First-principles data

r2SCAN run on Ca5Ge6Pd6 (Im-3m, No. 229) finished: shear modulus = 45.1 GPa, elastic modulus = 114 GPa, Poisson's ratio σ = 0.26, density ρ = 6.26 g/cm^3, bulk modulus −V(∂P/∂V) = 79.8 GPa, universal elastic anisotropy index = 0.05
r2SCAN run on Cr4Ir5V (P4/mmm, No. 123) finished: shear modulus = 129 GPa, elastic modulus = 326 GPa, Poisson's ratio σ = 0.27, density ρ = 14.9 g/cm^3, bulk modulus −V(∂P/∂V) = 231 GPa, universal elastic anisotropy index = 1.0
r2SCAN run on Ca3O9Si2Zr (P2_1/c, No. 14) finished: shear modulus = 57.7 GPa, elastic modulus = 148 GPa, Poisson's ratio σ = 0.28, density ρ = 3.49 g/cm^3, bulk modulus −V(∂P/∂V) = 113 GPa, universal elastic anisotropy index = 0.20; vs expt.: density 3.48 g/cm³ (baghdadite, single crystal, natural, about 11% Ti on Zr site, X-ray density)
r2SCAN run on GeRhZr4 (I422, No. 97) finished: shear modulus = 35.8 GPa, elastic modulus = 98.5 GPa, Poisson's ratio σ = 0.37, density ρ = 7.55 g/cm^3, bulk modulus −V(∂P/∂V) = 130 GPa, universal elastic anisotropy index = 0.64
r²SCAN+U run on Sr3Mn2O6 (R-3c) finished: shear modulus = 71.1 GPa, elastic modulus = 178 GPa, Poisson's ratio σ = 0.25, density ρ = 5.33 g/cm^3, bulk modulus −V(∂P/∂V) = 121 GPa, universal elastic anisotropy index = 0.19
r2SCAN run on Fe5Ni6Zn (Immm) finished: shear modulus = 77.7 GPa, elastic modulus = 205 GPa, Poisson's ratio σ = 0.32, density ρ = 8.54 g/cm^3, bulk modulus −V(∂P/∂V) = 187 GPa, universal elastic anisotropy index = 1.1
r2SCAN run on In3O4 (Fd-3m) finished: shear modulus = 35.4 GPa, elastic modulus = 98.1 GPa, Poisson's ratio σ = 0.39, density ρ = 6.82 g/cm^3, bulk modulus −V(∂P/∂V) = 142 GPa, universal elastic anisotropy index = 0.02
r2SCAN run on AuBaMg2Zn (I4mm, No. 107) finished: shear modulus = 14.6 GPa, elastic modulus = 39.3 GPa, Poisson's ratio σ = 0.34, density ρ = 5.84 g/cm^3, bulk modulus −V(∂P/∂V) = 42.1 GPa, universal elastic anisotropy index = 0.59